[MACE-MPA-0 (machine-learned potential)] TiPtHg in P4/nmm, [100]–[001] shear strain: +1.2%: energy relative to the unstrained cell = 0.330 meV/atom, shear stress = 0.482 GPa
[MS-PBEl] SrCuSbF in P4/nmm: density of states within about 0.2 eV of the Fermi level = 0.220 states/eV per atom
[PBEsol] ordered BaZr0.5Ti0.5O3 in Fm-3m, uniaxial strain ε = -0.75% along [111]: volume = 13 Å³ per atom
[r2SCAN+D4] ClF in P21/c: calculated smallest direct gap = 2.948 eV
[EAM (force field)] TaW5Ti2 in I4/mmm: bulk modulus = 228 GPa
[PBEsol] Ag3TiF7 in R3m, -2% uniaxial strain along [11-20]: lowest optical phonon at the zone centre (negative if imaginary) = 43.58 cm⁻¹, mean electronic relative permittivity = 3.976, long-wavelength refractive index (mean over directions) = 1.994
[WC] RbCl2 in I4/mmm: volume = 35 Å³ per atom
[PBEsol] ordered Sc0.25Ga0.25Al0.5N in Cmmm: hole mass (harmonic mean over directions) = 0.593 m_e, shear modulus (Hill average) = 156.9 GPa, Young's modulus (Hill average) = 386.2 GPa, Poisson's ratio (Hill average) = 0.231, longitudinal speed of sound in a polycrystal = 9.484 km/s
[rVV10] GeBi4Te7 in P-3m1, -1% biaxial strain in the (0001) plane: volume = 34 Å³ per atom
[MACE-MPA-0 (machine-learned potential)] NbPt2 in Fd-3m: formation energy = -0.3 eV per atom
[r²SCAN] ordered Si0.5Ge0.3Sn0.2 in R3m, at 1 gigapascals (remark: without LO-TO splitting): highest zone-center phonon frequency = 487 cm⁻¹
[r²SCAN] Cd2SnSeS3 in Cm: highest zone-centre vibration of the computed cell = 343.1 cm⁻¹, energy of mixing from Cd2SnSe4 and Cd2SnS4 in the I-42m structure = 1.368 meV/atom
[rigid-ion Morse (force field)] ordered SrZr0.5Ti0.5O3 in C2/m: volume = 13 Å³ per atom
[r²SCAN] LuSeF in P4/nmm (remark: without LO-TO splitting): highest zone-center phonon frequency = 324 cm⁻¹
[r2SCAN+SOC] TaHfSi in Fmmm: density of states within about 0.2 eV of the Fermi level = 0.545 states/eV per atom
[MACE-MPA-0 (machine-learned potential)] AuBiOTe in Cmme (remark: without LO-TO splitting): highest zone-center phonon frequency = 373 cm⁻¹